Computed values

RPBE gives Cl solute at the Σ5 (310)[001] STGB in bcc Mo (solute coverage 1.27 atoms/nm²) (remark: the same calculation in r2SCAN missed its lab check) a most negative segregation energy among the sites, from the most stable site in bulk Mo (negative = attractive) of -1.55 eV.